First-principles data

With r2SCAN-D4//ωB97X-D3(BJ), we obtain for the electron-induced ion-pair dissociation of gaseous Sb(SiH3)2 into SiH3⁺ and Sb(SiH3)⁻ (remark: not checked against measurements) a 0 K thermochemical threshold energy of 8.94 eV.